DFT results

When Ni(CH2CHCH) adsorbed on Ni/Si-terminated NiSi(111) is calculated with rev-vdW-DF2, the minimum bond length from adsorbed-species nickel to surface silicon is 2.22 Å, the shortest bond from adsorbate Ni to surface Ni is 2.54 Å, the minimum bond length from adsorbed-species carbon to surface silicon is 1.87 Å, the length of the longest Ni-C bond within the adsorbed species is 2.25 Å, the length of the longest C-H bond within the adsorbed species is 1.11 Å and the maximum C-C bond length within the adsorbate is 1.51 Å.
When a pair made of substitutional C on the O site and the Cu interstitial in alpha-alumina in No. 167 (charge -1, C1 symmetry, local vibrational mode: the 2nd highest of 2) is calculated with RPBE at r2SCAN's lattice (remark: its lab check passed, but had no case like this), the wave number within the harmonic approximation is 928 cm^-1.
We ran detailed balance with unit sticking on rev-vdW-DF2 on N(CH3)3_ads on copper (111) (remark: this method missed its lab check on binding energies) and found that its log10 of the desorption rate constant in s⁻¹ at 200 °C is 8.6, its log10 of the desorption rate constant in s⁻¹ at 300 °C is 9.9 and its log10 of the desorption rate constant in s⁻¹ at 400 °C is 10.8.
When an Mn atom inserted into amorphous SiO2 (net charge +1, mean of the cells) is calculated with DD-PBE0 on r2SCAN geometries (remark: the same calculation in r2SCAN missed its lab check; a learned potential made the glass), the energy barrier to migrate 10 Å from the most stable site is 0.65 eV.
We ran ωB97M-V//ωB97X-D3(BJ) on the gas-phase dissociation TeH(vinyl) → TeH + C2H3 (remark: not checked against measurements) and found that its BDE(0 K) is 2.55 eV.
When the reaction O-H* + Mn(EtCp)2 → O-Mn(EtCp)* + EtCpH (first ligand exchange) on α-cristobalite SiO2(101) with single silanols (one OH per surface Si) at 4.9 per nm² (1.63 nm² surface cell) is calculated with r2SCAN+rVV10 (remark: this method missed its lab check on barriers; a higher saddle may lie on the way; a spin crossing wasn't calculated), the forward reaction barrier from the adsorbed state is 0.67 eV, the activation energy of the reverse reaction starting from the adsorbed products is 0.68 eV and the maximum uphill energy along the full pathway through desorption, from any state to any later one is 1.12 eV.
We ran rev-vdW-DF2 on the band of the wag of AsH2 bonded to Si (one mode per cell) at the reacting site after the step AsH3(g) → AsH2* + H* (at two bonded surface atoms (bare Si and bare Si)) on otherwise H-covered Si(110) (1.3 nm² cell) (remark: not checked against measurements; the product may have lower forms) and found that its absolute IR intensity A per cell (E-field perpendicular to the surface) is 3.4 km/mol.
We ran PBEsol ΔSCF on r2SCAN geometries on substitutional F on the N site in gallium nitride (charge 0, atom: F with 3 Ga at 1.92 to 2.26 Å, part of the defect) (remark: such values missed their lab check, which had only other elements) and found that its F 1s BE shift referenced to the fluorine-on-nitrogen defect with charge +2 is -1.68 eV.
We ran HSE06 + Boltzmann transport with a constant mean free path on hcp osmium (r2SCAN-optimized geometry) (remark: not checked against measurements) and found that its Δρ⊥/ρ0 (orbital, averaged over three axes, Bλ = 100 T·nm) is 0.29 %, its Δρ⊥/ρ0 (orbital, averaged over three axes, Bλ = 1000 T·nm) is 11 %, its three-axis-averaged longitudinal orbital magnetoresistance at Bλ = 100 T·nm is 0.076 % and its three-axis-averaged longitudinal orbital magnetoresistance at Bλ = 1000 T·nm is 2.4 %.
We ran r2SCAN on HSE06 geometries on a pair made of substitutional Zn on the In site and the H interstitial in bixbyite indium oxide (charge +1, spin 1/2, on the In site with 6 O at a mean 2.19 Å, about C1 symmetry, nucleus: In with 6 O at 2.13 to 2.29 Å, 4.79 Å from the atom with the most spin) (remark: the isotropic part lacks core polarization) and found that its ¹¹⁵In isotropic hyperfine constant is -69.0 MHz and its ¹¹⁵In dipolar hyperfine coupling T (A∥ = A_iso + 2T) is 2.05 MHz.
We ran HSE06 on r2SCAN geometries on an O atom (bonded to 1 Ga and 3 Zn at 1.82 to 2.13 Å) in amorphous In-Ga-Zn oxide (In:Ga:Zn = 1:1:4) (defect-free, quenched sample 3) (remark: such values missed their lab check; a learned potential made the glass; the sign means little, as η is near 1) and found that its ¹⁷O NMR quadrupolar coupling parameter C_Q is 2.82 MHz.
We ran ωB97M-V//PBE0-D3(BJ) in PySCF on the gas-phase reaction SiH2I2 + HF → SiHFI2 + H2 and found that its 298 K reaction enthalpy is -118.9 kJ mol⁻¹.